Simulation summary

formula & symmetry & theory & remark & result \\
\hline
cubic F6 Na1 Pa1 & Fm$\bar{3}$m, #225 & r2SCAN shifted to the HSE06 gap & - & long-wavelength refractive index 1.37; electronic contribution to the dielectric constant 1.89; refractive index at 589 nm 1.38; Abbe's number 67; lowest photon energy with direct absorption coefficient α$_{dir}$ ≥ 1 μm⁻¹ 7.57 eV; theoretical absorption onset relative to the band gap 0.60 eV \\
monoclinic Cu1 Nb2 Si2 & C2/m, #12 & r²SCAN & metallic, and in good metals electrons carry most of the heat & ratio of bulk modulus to shear modulus 1.96; longitudinal wave velocity 6.88 km/s; v$_{t}$ 3.79 km/s; average speed of sound 4.22 km/s; Θ$_{D}$ 516 K; minimum lattice thermal conductivity 1.4 W/(m K) \\
tetragonal Cd2 Si1 Te4 & I$\bar{4}$2m, #121 & r2SCAN+rVV10 & - & E$_{f}$ -0.32 eV/atom \\
tetragonal ordered Hf$_{2}$Sn$_{0.5}$Ge$_{0.5}$ & P4/mcc, #124 & r²SCAN & - & Re ε$_{r}$ at 633 nm wavelength 5.3; Im(ε) at 633 nm 15 \\
Sr2CdNpO6 & P21/c & r²SCAN & - & E$_{f}$ -2.88 eV/atom \\
rhombohedral F6 Mg1 Pd1 & R$\bar{3}$, #148 & r²SCAN & - & average partial charge on magnesium by Bader partitioning 1.81 e; average partial charge on palladium by Bader partitioning 1.96 e; average partial charge on fluorine by Bader partitioning -0.63 e \\
half-Heusler LiAlSn & - & r²SCAN & - & energy separation ΔE to the next valence band 0.00 eV \\
monoclinic In3 S2 Se2 & C2/m, #12 & r2SCAN+rVV10 & - & Fermi-level density of states 0.17 per eV per atom \\
LaSnOTe2 & P4/nmm & r2SCAN+rVV10 & - & minimum La–O interatomic distance 2.40 Å; minimum Sn–Te interatomic distance 2.75 Å \\
monoclinic Au1 F6 Rh1 & C2/m, #12 & r2SCAN+rVV10 & - & net magnetic moment μ 0.00 Bohr magnetons per atom \\
tetragonal La1 O1 Sb1 & I4/mmm, #139 & r²SCAN & - & Re ε$_{r}$ at 633 nm wavelength -2.9; Im(ε) at 633 nm 1.8 \\
orthorhombic Cu2 Ga1 S3 & Imm2, #44 & r²SCAN & - & minimum Cu–S interatomic distance 2.25 Å; minimum Ga–S interatomic distance 2.27 Å \\
rhombohedral Cs2 Cu3 F12 Li1 & R$\bar{3}$m, #166 & r²SCAN & - & average atomic basin volume of cesium from Bader analysis 35.5 Å3; average atomic basin volume of lithium from Bader analysis 3.0 Å3; average atomic basin volume of copper from Bader analysis 7.0 Å3; average atomic basin volume of fluorine from Bader analysis 13.7 Å3 \\
tetragonal As2 Hf1 Nb1 Si2 & P4mm, #99 & r²SCAN & - & average volume per atom 16.9 Å³/atom \\
AuTl2 & I4/mcm & r²SCAN & - & spectral reflectance R(λ) at 450 nm 69 %; spectral reflectance R(λ) at 550 nm 67 %; spectral reflectance R(λ) at 633 nm 67 %; spectral reflectance R(λ) at 650 nm 67 % \\
orthorhombic rhodium vanadate & Cmcm, #63 & r²SCAN & - & incompressibility 107 GPa \\
trigonal Al2 Pr1 Si2 & P$\bar{3}$m1, #164 & r²SCAN & - & optical absorption per unit volume of a small spherical particle in water between 400 and 700 nm 11 μm²/μm³; optical absorption per unit volume of a small spherical particle in water between 700 and 1350 nm 7.1 μm²/μm³ \\
monoclinic F5 O1 V2 & Pc, #7 & HSE & - & maximum absolute local magnetic moment on V (atomic-sphere integration) 1.49 μ_B; maximum absolute local magnetic moment on O (atomic-sphere integration) 0.16 μ_B \\
trigonal Ag1 Br6 Li1 Ru1 & P$\bar{3}$1c, #163 & r2SCAN+rVV10 & - & plasma energy ħω_p 0.44 eV; Fermi velocity v$_{F}$ (rms) 0.79 ×10⁵ m/s; figure of merit ρ$_{0λ}$ 221 ×10⁻¹⁶ Ω m²; smallest principal plasma frequency 0.37 eV; highest plasma frequency ω$_{p}$ in any direction 0.47 eV; resistivity × MFP along the best axis 204 ×10⁻¹⁶ Ω m² \\
tetragonal Mo1 Sb2 V5 & P$\bar{4}$m2, #115 & r²SCAN & - & zz component of the Mo electric-field-gradient tensor in its principal axis system 1.06 ×10²¹ V/m²; EFG asymmetry parameter η at the Mo site 0.00; Mo quadrupolar coupling constant C$_{Q}$ (absolute value) 0.563 MHz; highest-frequency Mo NQR line 0.169 MHz; zz component of the Sb electric-field-gradient tensor in its principal axis system 1.05 ×10²¹ V/m²; EFG asymmetry parameter η at the Sb site 0.31 \\
trigonal Ba2 C2 Ni1 & P$\bar{3}$m1, #164 & r²SCAN & - & ε$_{2}$^inter(3 eV) 7.5; ε$_{2}$^inter(5 eV) 4.5 \\
Sc5Zr4N10 & C2/m & r²SCAN & - & elastic modulus c$_{44}$ 152 GPa; elastic modulus c$_{55}$ 152 GPa; elastic modulus c$_{66}$ 154 GPa; elastic modulus c$_{15}$ 0.0 GPa; elastic modulus c$_{25}$ 7.9 GPa; elastic modulus c$_{35}$ -6.7 GPa \\
monoclinic Ag4 Al5 & Cm, #8 & r²SCAN & - & N_4d(E$_{F}$) of Ag in states/(eV·Ag atom) 0.061; N_3p(E$_{F}$) of Al in states/(eV·Al atom) 0.26 \\
C11H16Cl2N2OPd & C2 & r2SCAN+rVV10 & - & energy separation ΔE to the next valence band 0.24 eV \\
tetragonal Cu1 Rh9 W2 & P4/mmm, #123 & r²SCAN & - & N_5d(E$_{F}$) of W in states/(eV·W atom) 0.35; N_4d(E$_{F}$) of Rh in states/(eV·Rh atom) 0.61; N_3d(E$_{F}$) of Cu in states/(eV·Cu atom) 0.30 \\
tetragonal Ag3 Co1 Zn4 & P4/mmm, #123 & r²SCAN & - & N_3d(E$_{F}$) of Co in states/(eV·Co atom) 0.46; N_4d(E$_{F}$) of Ag in states/(eV·Ag atom) 0.033; N_3d(E$_{F}$) of Zn in states/(eV·Zn atom) 0.007 \\
monoclinic S6 Sb3 Sc1 & P2$_{1}$/m, #11 & r2SCAN+rVV10 & - & incompressibility 35 GPa \\
monoclinic B2 C1 Fe2 Y2 & C2/m, #12 & r²SCAN & - & elastic modulus c$_{46}$ 8.4 GPa \\
La4YS4 & I4/m & r2SCAN+rVV10 & - & Fermi-level density of states 0.69 per eV per atom \\
SrNbF6 & R-3m & r²SCAN & - & Nb quadrupolar coupling constant C$_{Q}$ (absolute value) 106 MHz; highest-frequency Nb NQR line 17.6 MHz; zz component of the F electric-field-gradient tensor in its principal axis system 5.80 ×10²¹ V/m²; EFG asymmetry parameter η at the F site 0.47 \\
tetragonal K2 Ni1 O6 Pu1 & I4/mmm, #139 & r2SCAN+U & - & E above hull 107 meV atom⁻¹; volumetric mass density 6.12 g/cm³ \\
MgCo4(P2O7)4 & P1 & r2SCAN+U shifted to the HSE06 gap & - & RI at 589 nm (51° from the c axis) 1.44; principal refractive index at 589 nm (40° from b) 1.83; index of refraction at 15° to the a-axis for a wavelength of 589 nm 2.02 \\